First-principles data

## In2NbO3 in P-3
r2SCAN results
calculated band gap Eg: 0.00 eV

## Ca2La4Ni3N6 in Immm, orthorhombic
r2SCAN results
compression modulus: 102 GPa

## Fe2Ga3Al5 in P21
r2SCAN results
magnetic moment per atom: 0.01 μB per atom

## CsCl-type VMn, j: 0.95, double counting: fixed, bands: pbesol, kelvin: 600
PBEsol+DMFT at 600 K with J = 0.95 eV and a fixed double counting, paramagnetic results
paramagnetic DMFT band gap: 0.0 eV
correlation-induced mass enhancement calculated with DMFT: 1.78
DMFT Sommerfeld coefficient per mole of formula units: 6.1 mJ/(mol K²)
largest long-lived local moment of the paramagnet along a single axis from dynamical mean-field theory: 0.68 μ_B
largest instantaneous local magnetic moment along one axis from DMFT: 2.32 μ_B